Ti₂MoPd intermetallic (Fm3̄m)
functional: DFT (LDA)
density of states within about 0.2 eV of the Fermi energy: 0.462 states/eV per atom
Fermi-surface average of v_F: 3.940 10⁵ m/s

hafnium niobium carbide Hf₂NbC₃ (P3̄m1), -0.8% uniaxial deformation along [0001]
functional: DFT (PBEsol)
density of states within about 0.2 eV of the Fermi energy: 0.265 states/eV per atom
strain energy E_s: 1.057 meV per atom
stress along the uniaxial loading direction (positive for tension): -3.683 GPa

niobium tin platinum sulfide NbSnPtS₆ (P3m1)
functional: LDA (VWN)
density of states within about 0.2 eV of the Fermi energy: 0.268 states/eV per atom

Ga3PAs2 (I4/mmm), on the lattice of In3PAs2
functional: DFT (r2SCAN)
density of states within about 0.2 eV of the Fermi energy: 0.610 states/eV per atom

Nb₄ZnGeC₂ (P6̄m2), with the lattice vectors of Nb₄AlGeC₂
functional: DFT (LDA)
density of states within about 0.2 eV of the Fermi energy: 0.430 states/eV per atom

yttrium cobalt germanide YCo₂Ge₂ (I4/mmm), biaxially strained by +3% in the (001) plane
functional: BEEF-vdW
density of states within about 0.2 eV of the Fermi energy: 0.968 states/eV per atom
strain energy E_s: 15.73 meV per atom
average in-plane normal stress (+ tensile, − compressive): 5.054 GPa

MoFe₄ intermetallic (I4/m)
functional: DFT (LDA)
density of states within about 0.2 eV of the Fermi energy: 0.808 states/eV per atom
spin polarization near the Fermi level: 4.54 %
maximum local spin moment: 2.116 Bohr magnetons

Ti2RuB2 (P4/mbm)
functional: vdW-DF-cx
density of states within about 0.2 eV of the Fermi energy: 0.211 states/eV per atom

TaMo₇ intermetallic (P4/mmm)
functional: hybrid DFT (HSE06)
density of states within about 0.2 eV of the Fermi energy: 0.449 states/eV per atom
G_VRH: 133.9 GPa
Young's modulus (Voigt–Reuss–Hill average): 346.4 GPa
stiffness matrix element C11: 443.4 GPa
stiffness matrix element C12: 227.9 GPa
stiffness matrix element C13: 164.1 GPa

ZrCoPtZn intermetallic (F4̄3m)
functional: rSCAN
density of states within about 0.2 eV of the Fermi energy: 0.328 states/eV per atom
Fermi-surface average of v_F: 5.043 10⁵ m/s
spin polarization near the Fermi level: 73.21 %
maximum local spin moment: 1.435 Bohr magnetons

Y3AuAg2 (P-3m1)
functional: DFT (r2SCAN)
density of states within about 0.2 eV of the Fermi energy: 0.590 states/eV per atom
orientationally averaged unscreened plasma frequency: 4.716 eV
Drude ħω_p (ab-plane component): 4.766 eV
Drude plasma frequency for light polarized along c: 4.616 eV
orientationally averaged ρλ figure of merit: 13.39 10⁻¹⁶ Ω m²
in-plane ρλ product: 13.16 10⁻¹⁶ Ω m²

Zr₃Ir₂RhAl₃ intermetallic (P6̄2m)
functional: M06-SX
density of states within about 0.2 eV of the Fermi energy: 0.353 states/eV per atom

Hg5Cu (P4/mmm)
functional: hybrid DFT (HSE06)
density of states within about 0.2 eV of the Fermi energy: 0.297 states/eV per atom

InAgAs2 (P2/m)
functional: BEEF-vdW
density of states within about 0.2 eV of the Fermi energy: 0.398 states/eV per atom

zirconium niobium selenide ZrNbSe₄ (P2/m)
functional: DFT (r2SCAN)
density of states within about 0.2 eV of the Fermi energy: 0.428 states/eV per atom

AuIn intermetallic (P1̄)
functional: OFR2
density of states within about 0.2 eV of the Fermi energy: 0.285 states/eV per atom
Fermi-surface average of v_F: 11.33 10⁵ m/s

InGa₂BSb₄ (Pm)
functional: MS-B86bl
remark: doubtful: the average over energy may be far from the value at the Fermi level itself, and can even change the other way
density of states within about 0.2 eV of the Fermi energy: 0.051 states/eV per atom

ScTiPt₂ intermetallic (P4/mmm), with the lattice vectors of ScTiNi₂
functional: rev-vdW-DF2+SOC
density of states within about 0.2 eV of the Fermi energy: 0.991 states/eV per atom

FeAgNi intermetallic (I4mm)
functional: PBEsol+SOC
density of states within about 0.2 eV of the Fermi energy: 0.967 states/eV per atom
maximum local spin moment: 2.682 Bohr magnetons
largest magnitude of the atomic orbital moment μ_L: 0.071 Bohr magnetons

NbRh2Al3 (P4/mmm), +2% biaxial strain in the (001) plane
functional: DFT (LDA)
density of states within about 0.2 eV of the Fermi energy: 0.409 states/eV per atom
strain energy E_s: 9.582 meV per atom
average in-plane normal stress (+ tensile, − compressive): 5.482 GPa

CaZrSb2 (R3m)
functional: LAK
density of states within about 0.2 eV of the Fermi energy: 0.259 states/eV per atom
Fermi-surface average of v_F: 5.523 10⁵ m/s

lanthanum aluminum germanide La₂AlGe (Amm2)
functional: DFT (PBEsol)
density of states within about 0.2 eV of the Fermi energy: 0.962 states/eV per atom
Fermi-surface average of v_F: 2.482 10⁵ m/s

Cu₄ZnAl intermetallic (C2/m), biaxially strained by -0.75% in the (100) plane
functional: DFT (r2SCAN)
remark: doubtful: it relaxed to a cell whose proportions differ from the given one's by over 8%
density of states within about 0.2 eV of the Fermi energy: 0.250 states/eV per atom
strain energy E_s: 0.631 meV per atom
average in-plane normal stress (+ tensile, − compressive): -1.162 GPa

niobium ruthenium germanide NbRuGe (P6̄m2)
functional: hybrid DFT (HSE06)
density of states within about 0.2 eV of the Fermi energy: 0.364 states/eV per atom
Fermi-surface average of v_F: 7.455 10⁵ m/s
G_VRH: 99.44 GPa
Young's modulus (Voigt–Reuss–Hill average): 261.5 GPa
stiffness matrix element C11: 429.4 GPa
stiffness matrix element C12: 233.4 GPa